First-principles data

1. Sc2Cu2Bi in P4/mbm, (101) surface, 10.0 Å film: HISS density of states within about 0.2 eV of the Fermi level 0.319 states/eV per atom
2. discandium carbide in P-3m1, Nb_{Sc} center, 1 out of 18: HISS density of states within about 0.4 eV of the Fermi level 0.545 states/eV per atom